compound  case  theory  remark  result
Mo_Co defect 0.2 Å beneath the Al/Co-terminated (110) surface of CoAl  -  rev-vdW-DF2  this method missed its lab check on pure metals  E_sub (Mo from Mo(s), Co to FM Co(s)) 1.61 eV; E_seg (vs. equivalent site 4.1 Å deep, negative when this site is preferred) -0.79 eV
Ga_Si defect 2.6 Å beneath the Si-terminated MnP-type RhSi(011) surface  axes b < a < c  r2SCAN+rVV10 on rescaled rev-vdW-DF2 geometries  the same calculation in rev-vdW-DF2 missed its lab check on pure metals  energy change on replacing one silicon atom with gallium drawn from gaseous GaH₃ less 3/2 H₂, the removed atom going to solid silicon -0.84 eV; E_seg (vs. equivalent site 4.2 Å deep, negative when this site is preferred) 0.00 eV
single F-for-Al substitution 2.5 Å under the mixed Al–Sc termination of Al₃Sc(111)  F relaxes off the site  RPBE on rescaled rev-vdW-DF2 geometries  the same calculation in rev-vdW-DF2 missed its lab check on pure metals  E_f(F_Al) vs. HF(g) − 0.5 H₂(g) and solid Al 1.02 eV; E_seg (vs. equivalent site 4.9 Å deep, negative when this site is preferred) -0.17 eV
Br in place of one Si atom 2.5 Å below the Ni/Si-terminated NiSi(111) surface  axes b < a < c  rev-vdW-DF2  this method missed its lab check on pure metals  E_f(Br_Si) vs. HBr(g) − 0.5 H₂(g) and solid Si 2.97 eV; E_seg (vs. equivalent site 4.9 Å deep, negative when this site is preferred) -0.05 eV
Si-terminated tetragonal MoSi₂(112) with O substituted for one first-layer Si atom  O relaxes off the site  BEEF-vdW on rescaled rev-vdW-DF2 geometries  the same calculation in rev-vdW-DF2 missed its lab check on pure metals  reaction energy for substituting O for Si, consuming H₂O(g) and releasing H₂(g) and Si(s) 0.09 eV; E_seg (vs. equivalent site 4.4 Å deep, negative when this site is preferred) -3.57 eV
Si-terminated Mo₃Si(110) with one Mo atom 2.4 Å below the surface replaced by Sn  -  rev-vdW-DF2  this method missed its lab check on pure metals; metastable, as a structure with a displaced host atom lies lower  E_f(Sn_Mo) with μ_Sn from solid α-Sn and μ_Mo from solid Mo 2.80 eV; E_seg (vs. equivalent site 4.1 Å deep, negative when this site is preferred) -0.04 eV
Al-doped stepped Rh(211) (one dopant atom on the Rh site 4.5 Å below the surface)  -  RPBE on rescaled rev-vdW-DF2 geometries  the same calculation in rev-vdW-DF2 missed its lab check on pure metals  energy to replace one rhodium atom with aluminum using the elemental solids as reservoirs -1.68 eV
Sb occupying a single Ru vacancy in CsCl-type RuSi, 0.2 Å below the mixed Ru–Si termination of the (110) surface  Sb relaxes off the site  BEEF-vdW on rescaled rev-vdW-DF2 geometries  the same calculation in rev-vdW-DF2 missed its lab check on pure metals; metastable, as the impurity lies lower away from the site  energy change on replacing one ruthenium atom with antimony drawn from gaseous SbH₃ less 3/2 H₂, the removed atom going to solid ruthenium 0.06 eV; E_seg (vs. equivalent site 4.2 Å deep, negative when this site is preferred) -4.13 eV
Al-for-Ru substitution in amorphous Ru₃₇Ta₃₇N₂₆  mean over sites  PBEsol on r2SCAN geometries  not checked against measurements; a learned potential made the glass; only 2 sites gave a value  substitution energy relative to bulk Al and bulk Ru -0.55 eV
Si in place of one N atom 0.8 Å below the N-terminated ε-TaN(10-11) surface  Si relaxes off the site  RPBE on rescaled rev-vdW-DF2 geometries  the same calculation in rev-vdW-DF2 missed its lab check on pure metals  substitution energy (Si taken from solid Si, N returned to gaseous NH3 minus 3/2 H2) 1.05 eV; E_seg (vs. equivalent site 4.8 Å deep, negative when this site is preferred) -3.88 eV
substitutional Mg on one Si site 6.1 Å below the Si-terminated CoSi₂(111) surface  -  rev-vdW-DF2  this method missed its lab check on pure metals; the thin clean slab is slightly more stable with its upper planes slid  energy to replace one silicon atom with magnesium using the elemental solids as reservoirs 1.17 eV
Si-substituted Ir(100) (one host atom replaced in the top layer)  -  BEEF-vdW on rescaled rev-vdW-DF2 geometries  the same calculation in rev-vdW-DF2 missed its lab check on pure metals; the real surface reconstructs, unlike this one  energy to replace one iridium atom with silicon using the elemental solids as reservoirs -1.12 eV; E_seg (vs. equivalent site 3.8 Å deep, negative when this site is preferred) -0.92 eV
Hf in place of one Al atom 4.0 Å below the Al-terminated Al3Ta(110) surface  -  r2SCAN+rVV10 on rescaled rev-vdW-DF2 geometries  the same calculation in rev-vdW-DF2 missed its lab check on pure metals  energy to replace one aluminum atom with hafnium using the elemental solids as reservoirs 0.77 eV
N in place of one Ti atom 4.7 Å below the Si-terminated C54-TiSi2(111) surface  axes a < b < c, N relaxes off the site  RPBE on rescaled rev-vdW-DF2 geometries  the same calculation in rev-vdW-DF2 missed its lab check on pure metals; the clean surface is partly reconstructed  energy change on replacing one titanium atom with nitrogen drawn from gaseous NH₃ less 3/2 H₂, the removed atom going to solid titanium 4.64 eV
Zn substituting for one Al atom at a depth of 2.3 Å in Al-terminated θ-CuAl₂(001)  -  r2SCAN+rVV10 on rescaled rev-vdW-DF2 geometries  the same calculation in rev-vdW-DF2 missed its lab check on pure metals; run without spin, though it may be magnetic  energy to replace one aluminum atom with zinc using the elemental solids as reservoirs 0.28 eV; E_seg (vs. equivalent site 4.7 Å deep, negative when this site is preferred) -0.01 eV
Ni_Ir defect 0.3 Å beneath the Al/Ir-terminated (110) surface of IrAl  -  rev-vdW-DF2  this method missed its lab check on pure metals  substitution energy relative to bulk Ir and ferromagnetic bulk Ni 0.42 eV; E_seg (vs. equivalent site 4.4 Å deep, negative when this site is preferred) -0.33 eV
O_Ti defect 5.1 Å beneath the Si/Ti-terminated (210) surface of TiSi  axes b < c < a, O relaxes off the site  r2SCAN+rVV10 on rescaled rev-vdW-DF2 geometries  the same calculation in rev-vdW-DF2 missed its lab check on pure metals  reaction energy for substituting O for Ti, consuming H₂O(g) and releasing H₂(g) and Ti(s) 3.54 eV
Mo in place of one W atom 4.4 Å below the W(110) surface  -  r2SCAN+rVV10 on rescaled rev-vdW-DF2 geometries  the same calculation in rev-vdW-DF2 missed its lab check on pure metals  energy to replace one tungsten atom with molybdenum using the elemental solids as reservoirs -0.03 eV
W in place of one Ru atom 3.9 Å below the stepped Ru(10-15) surface  -  r2SCAN+rVV10 on rescaled rev-vdW-DF2 geometries  the same calculation in rev-vdW-DF2 missed its lab check on pure metals  energy to replace one ruthenium atom with tungsten using the elemental solids as reservoirs -0.31 eV
Ir-for-Ni substitution in amorphous Ni₅₅W₄₅  mean over sites  RPBE on r2SCAN geometries  not checked against measurements; a learned potential made the glass  substitution energy relative to bulk Ir and bulk Ni -0.21 eV
substitutional P on one Si site 1.9 Å below the Si-terminated NbSi₂(101̄2) surface  -  BEEF-vdW on rescaled rev-vdW-DF2 geometries  the same calculation in rev-vdW-DF2 missed its lab check on pure metals  energy change on replacing one silicon atom with phosphorus drawn from gaseous PH₃ less 3/2 H₂, the removed atom going to solid silicon -0.53 eV; E_seg (vs. equivalent site 4.1 Å deep, negative when this site is preferred) -0.19 eV
single N_Si defect 2.5 Å beneath the Si-terminated t-WSi₂(112) surface  N relaxes off the site  BEEF-vdW on rescaled rev-vdW-DF2 geometries  the same calculation in rev-vdW-DF2 missed its lab check on pure metals; metastable, as a structure with a displaced host atom lies lower  energy change on replacing one silicon atom with nitrogen drawn from gaseous NH₃ less 3/2 H₂, the removed atom going to solid silicon 3.11 eV; E_seg (vs. equivalent site 4.4 Å deep, negative when this site is preferred) -1.12 eV
C in place of one Al atom in the top plane of the Al/Ni-terminated NiAl(110) surface  C relaxes off the site  rev-vdW-DF2  this method missed its lab check on pure metals  substitutional defect formation energy (μ_C from gaseous CH₄ minus 2 H₂, μ_Al from bulk solid Al) 4.54 eV
Cu(100) with one Cu atom 3.6 Å below the surface replaced by Cl  -  BEEF-vdW on rescaled rev-vdW-DF2 geometries  the same calculation in rev-vdW-DF2 missed its lab check on pure metals  E_f(Cl_Cu) vs. HCl(g) − 0.5 H₂(g) and solid Cu 2.26 eV; E_seg (vs. equivalent site 5.4 Å deep, negative when this site is preferred) 0.10 eV